Compound  Symmetry  Case  expt.  Theory  Remark  Result
MoReS4  No. 6  -  -  PBE+D3(BJ)  -  lattice constant a 5.461 Å; lattice constant b 3.115 Å; lattice constant c 6.273 Å; density 6.672 g/cm³; mean distance to the nearest neighbour 2.386 Å; β of the conventional cell 106.8 °
rutile GeO2  -  (100) surface plane, d_slab = 11.1 Å  -  PBEsol  -  electron affinity 6.40 eV
orthorhombic PtSi  -  (010) surface plane, d_slab = 3.6 Å  -  LDA  doubtful: it includes the strain energy of another functional's geometry  surface energy 1.64 J/m²
TaNbO5  No. 6  zirconium dopant on a niobium site (Zr_Nb), 1 out of 4  -  PET-MAD-S 1.6 (machine-learned potential)  -  substitution energy -0.26 eV
Sb2SeTe2  No. 6  -  -  rSCAN  doubtful: it includes the strain energy of another functional's geometry  energy of formation -0.17 eV per atom
In2BPAs2  I-4m2, no. 119  zinc atom occupying a boron lattice site, 1 of 5 replaced  -  SevenNet-l3i5 (machine-learned potential)  -  substitution energy -1.91 eV
D022 NbAl3  -  -  a = 3.841, c = 8.641 Å  PBEsol  -  lattice constant a 3.824 Å; lattice constant c 8.566 Å
Ti3Se4  P63/m  (0001) surface, 3.6 Å film  -  PBE  -  work function 4.65 eV
NbMo2CN2  No. 187  oxygen dopant on a carbon site (O_C), 1 out of 4  -  PBE  -  density of states within about 0.4 eV of the Fermi level 0.407 states/eV per atom
In6AlP7  I-4m2  neutral In vacancy (site 2 of 3), 28-atom cell, from the pure elements  -  LDA  -  defect formation energy 4.31 eV
SiSn  No. 166  (10-11) surface plane, H-capped slab of thickness 14.3 Å  -  PBE  doubtful  density of states within about 0.2 eV of the Fermi level 0.046 states/eV per atom
In6P5As  C222  -  -  LDA  -  calculated widest gap near the Fermi level 0.218 eV; calculated gap between filled and empty levels 0.218 eV